{"formula": "MnSb2Se4", "sg": "C2/m", "xc": "r2SCAN+rVV10", "shear modulus [GPa]": 13, "Young's modulus of elasticity [GPa]": 33}
{"formula": "Ti2TlC MAX phase", "xc": "r²SCAN", "shear modulus [GPa]": 96, "Young's modulus of elasticity [GPa]": 234}
{"formula": "HgBeTe2(110) surface", "sg": "I-42d, no. 122", "xc": "r2SCAN+rVV10", "specific surface energy [J/m²]": 0.39}
{"formula": "Mo5Mn(201) surface", "sg": "P4/mmm, no. 123", "xc": "r²SCAN", "specific surface energy [J/m²]": 3.03}
{"formula": "Mg2Ni3Si", "sg": "R-3m, no. 166", "xc": "r²SCAN", "current spin polarisation (positive for majority spin) [%]": 0.00, "minimum plasma energy ħω_p over all directions [eV]": 2.69, "intraband plasma frequency maximised over crystal directions [eV]": 5.21, "resistivity–mean free path product [10⁻¹⁶ Ω m²]": 16.4, "ρλ figure of merit along the optimum axis [10⁻¹⁶ Ω m²]": 9.1, "ρ × λ (worst-case axis) [10⁻¹⁶ Ω m²]": 27.5}
{"formula": "Sr4RuO6", "sg": "R-3c, no. 167", "xc": "HSE06", "theoretical minimum direct band gap [eV]": 1.94, "theoretical band gap in the presence of spin-orbit coupling [eV]": 1.86}
{"formula": "CaC", "sg": "C2/m, no. 12", "xc": "r²SCAN", "ρ_ph(300 K) along the most conductive axis [uOhm cm]": 18.06}
{"formula": "Ga2Ge2O7", "sg": "C2/c, no. 15", "xc": "G0W0 with spin-orbit coupling", "theoretical electronic band gap [eV]": 5.73}
{"formula": "Ca3GaN3", "sg": "P63/m, no. 176", "xc": "DD-RSH-CAM with spin-orbit coupling", "theoretical electronic band gap [eV]": 2.17}
{"formula": "MgMnFe", "sg": "Amm2, no. 38", "xc": "r2SCAN+DMFT at 600 K with a fixed double counting, paramagnetic, from the conductivity under 0.5 eV", "DMFT plasma energy from the partial conductivity sum rule with a cutoff of 0.5 eV [eV]": 4.08}
{"formula": "MnGaGe", "sg": "P4/nmm", "xc": "r²SCAN", "calculated density [g/cm3]": 6.75, "energy above the lowest-energy combination of other phases [meV/atom]": 41, "cohesive energy per atom [eV atom⁻¹]": 3.43, "density of states at the Fermi level [per eV per atom]": 0.43}
{"formula": "Ag2MgGeS4", "sg": "Pc, no. 7", "case": "temperature: 300", "xc": "r²SCAN", "largest eigenvalue of κ_lat (r2SCAN, phonon BTE, T = 300 K) [W/m-K]": 0.66, "isotopically pure average lattice thermal conductivity at room temperature (r2SCAN, BTE) [W/m-K]": 0.60, "proportion of heat-carrying phonon scattering due to four-phonon interactions in an r2SCAN BTE calculation at room temperature [%]": 25.4, "phonon mean free path at which the normalized cumulative κ_L reaches 0.5 (BTE with r2SCAN, T = 300 K) [nm]": 18.6, "κ_L along a at room temperature (BTE, r2SCAN) [W/m-K]": 0.59, "phonon thermal conductivity along b at room temperature from r²SCAN Boltzmann transport calculations [W/m-K]": 0.55}
{"formula": "Bi4Te3Se3", "sg": "R3m", "xc": "strained cells' levels (r2SCAN, without spin-orbit coupling)", "DP constant for holes [eV]": 4.2}
{"formula": "MgCdSi2P4", "sg": "I-4, no. 82", "case": "temperature: 300, grain: 50", "xc": "r²SCAN", "lattice thermal conductivity along the c axis at room temperature (BTE, r2SCAN) [W/m-K]": 12.71}
{"formula": "CuHg2GaS4", "sg": "I-42m, no. 121", "xc": "HSE06", "theoretical electronic band gap [eV]": 1.03}
{"formula": "Hf2S", "sg": "P-3m1, no. 164", "xc": "Eliashberg theory (on r2SCAN's linear response, with PBEsol's spin-orbit correction)", "γ (r2SCAN, with SOC correction if any) [mJ/(mol K²)]": 1.85, "T_c (anisotropic Eliashberg, r2SCAN, any SOC correction included) [K]": 0.0, "λ_ep (r2SCAN, with any SOC correction)": 0.19, "isotropic Eliashberg T_c (r2SCAN, SOC-corrected where applicable) [K]": 0.0, "λ⟨ω²⟩ [meV²]": 73.6, "logarithmic moment ω_log of the Eliashberg spectral function at the r2SCAN level, after any spin-orbit correction [meV]": 15.9}